DFT results

When a C dangling bond (backed by three Si, a C adatom over a second-layer C) with B in place of the C near the interface of SiO2 on the polar faces of 4H-SiC (0.4 Å into the amorphous SiO₂ from interface 1, the Si face (0001) of 4H-SiC against SiO₂) is calculated with HSE06 (remark: one site in one model; shallow levels aren't counted), the equilibrium defect charge at EF − EV = 0, referenced to the 4H-SiC valence band is 2 e and the stable charge state at the CBM of 4H-SiC is 0.00 e.